| compound | symmetry | system | functional | remark | formation energy [eV] |
|---|---|---|---|---|---|
| La₆As₂SeS₃ | C2/m, #12 | neutral lanthanum vacancy defect (next to 2 As, 3 S and 1 Se), 36 atoms per supercell, pure elements as reference | r²SCAN+SOC | doubtful: it includes the strain energy of another functional's geometry | 3.1 |
| Al₄Ga₂N₅As | Cm, #8 | neutral aluminum antisite on the gallium site (next to 4 N), 24 atoms per supercell, pure elements as reference | PET-OMAD-S (machine-learned potential) | - | -1.6 |